{"formula": "HfTiC2", "sg": "#59", "xc": "HSE06", "remark": "doubtful: it includes the strain energy of another functional's geometry", "enthalpy of formation [eV/atom]": -0.98}
{"formula": "HfTaGe", "sg": "#69", "xc": "optB88-vdW", "density of states within about 0.2 eV of the Fermi energy [states/eV per atom]": 0.528}
{"formula": "Al2CTe", "sg": "I-42d", "xc": "WC", "enthalpy of formation [eV/atom]": -0.17}
{"formula": "TiMo2Si2C5", "sg": "R3m", "case": "-2% biaxial strain in the (0001) plane", "xc": "PET-OMAD-S (machine-learned potential)", "lowest Γ-point phonon frequency excluding acoustic modes (imaginary reported as negative) [cm-1]": 58.92}
{"formula": "SrBa3S4", "sg": "#65", "xc": "PBEsol", "isotropic aggregate VS [km/s]": 2.557, "θD from the mean sound velocity [K]": 270.4}
{"formula": "D022 MoNi3", "xc": "RPA@r2SCAN", "remark": "doubtful: it includes the strain energy of another functional's geometry", "enthalpy of formation [eV/atom]": -0.01}
{"formula": "CsRb2InBr4", "sg": "#10", "xc": "PBEsol", "bulk modulus K [GPa]": 15}
{"formula": "CsBaCl3", "sg": "P4/mbm", "xc": "PET-OMat-S+D3(BJ) (machine-learned potential)", "enthalpy of formation [eV/atom]": -2.57}
{"formula": "YNi4Ge", "sg": "Cmmm", "xc": "MACE-MPA-0 (machine-learned potential)", "volume [Å3/atom]": 14.1}
{"formula": "Cu2SnS3", "sg": "#44", "xc": "LDA", "density of states within about 0.2 eV of the Fermi energy [states/eV per atom]": 0.053}
{"formula": "FeNO2F6", "sg": "#65", "case": "at 6 GPa", "xc": "r2SCAN+D3(BJ)", "lattice parameter a [Å]": 6.053, "b-axis length [Å]": 6.490, "lattice parameter c [Å]": 5.210, "ρ [g/cm^3]": 3.502, "average nearest-neighbor distance [Å]": 1.551, "mean bond length between the Fe site and its 6 nearest neighbours [Å]": 1.740}
{"formula": "Fe3GaAl2", "sg": "#123", "xc": "AM05", "remark": "doubtful: the cell isn't fully relaxed", "volume [Å3/atom]": 11.6}
{"formula": "NaZnSH", "sg": "#166", "xc": "PET-MAD-S 1.6 (machine-learned potential)", "volume [Å3/atom]": 16.5}
{"formula": "Ir2NiSi6", "sg": "#164", "xc": "PBEsol+DMFT", "calculated bandgap [eV]": 0.00}
{"formula": "ZnAl3", "sg": "#139", "xc": "SevenNet-0 (machine-learned potential)", "VRH shear modulus G [GPa]": 11.51, "modulus of elasticity (Hill average) [GPa]": 32.63, "elastic stiffness coefficient c11 [GPa]": 84.10, "elastic stiffness coefficient c12 [GPa]": 60.06, "elastic stiffness coefficient c13 [GPa]": 55.33, "elastic stiffness coefficient c33 [GPa]": 85.26}
{"formula": "V2Ru", "sg": "#123", "xc": "optB86b-vdW", "volume [Å3/atom]": 13.2}
{"formula": "Sc3GaN4", "sg": "#47", "xc": "r2SCAN", "maximum distance from Sc to its first-shell neighbors [Å]": 2.252}
{"formula": "Sr2BeAs2", "sg": "#36", "case": "using the Sr2BeP2 cell parameters", "xc": "HSE12s", "density of states within about 0.2 eV of the Fermi energy [states/eV per atom]": 0.039}
{"formula": "MoS3", "sg": "#74", "case": "+1% (001) biaxial strain", "xc": "r2SCAN", "lattice parameter a [Å]": 6.898, "b-axis length [Å]": 8.136, "lattice parameter c [Å]": 5.536, "ρ [g/cm^3]": 4.108, "average nearest-neighbor distance [Å]": 2.247, "shortest bond length from Mo to its first coordination sphere [Å]": 2.331}
{"formula": "BaZnSi3", "sg": "#119", "xc": "optB86b-vdW", "enthalpy of formation [eV/atom]": -0.22}
{"formula": "TiNb2Ru3", "sg": "#123", "xc": "PBEsol", "enthalpy of formation [eV/atom]": -0.37}
{"formula": "Ag2Pt5", "sg": "#139", "xc": "PET-MAD-S 1.6 (machine-learned potential)", "enthalpy of formation [eV/atom]": -0.01}
{"formula": "SrRuTeO6", "sg": "#149", "xc": "r2SCAN", "mh* (harmonic average over directions) [m₀]": 1.760, "largest local spin magnetic moment μ_spin [Bohr magnetons]": 1.300}
{"formula": "Sr3PCl3", "sg": "#221", "xc": "PET-OMAD-S (machine-learned potential)", "enthalpy of formation [eV/atom]": -2.08}